Task: estimate the HSE06 result for a silicon dangling bond back-bonded to three oxygen atoms near the interface of SiO₂ with Si(110) (4.3 Å into the amorphous SiO2 from interface 2, total charge 0, reaction: Si• + HCl → Si-Cl + H) (remark: one path at one site in one model; the path dips below its end; not checked against measurements).
Answer: energy of the final state relative to the neutral dangling bond alone and HCl in the gas 0.02 eV

Task: estimate the HISS result for the •Ge≡Ge3 defect near the HfO₂/Ge(001) interface (0.7 Å into the Ge from interface 2, the lower (001) face of Ge against HfO2, total charge 0, reaction: among the atoms of Ge• + HCl, a step that breaks Ge-Ge, Hf-O and O-H and forms Ge-H and Hf-Cl) (remark: one path at one site in one model; an end point may not be fully relaxed; the path dips below its end; the products have a lower arrangement; not checked against measurements).
Answer: energy of the final state relative to the neutral dangling bond alone and HCl in the gas 0.72 eV

Task: estimate the RPBE result for a Si dangling bond (backed by two Si and one O) near the interface of HfO2 on Si(001) (0.6 Å into the Si from interface 2, the lower (001) face of Si against HfO2, total charge 0, reaction: Si• + HCl → Si-Cl + H) (remark: one path at one site in one model; the released atom ends up bonded, not free; not checked against measurements).
Answer: energy of the final state relative to the neutral dangling bond alone and HCl in the gas 0.61 eV